* Au1 Cu1 V1 (space group Ama2): vdW-DF2 (remark: doubtful: it includes the strain energy of another functional's geometry) mixing enthalpy with respect to Cmcm VAu₂ and Cmcm VCu₂ 33.38 meV per atom